Calculated properties

Formula  Space group  System  Method  Computed gap between filled and empty levels [eV]
Pb3SnSe4  Cmmm, no. 65  Au_Pb (site 1 of 2), 1 in 12  DFT-r2SCAN  0.000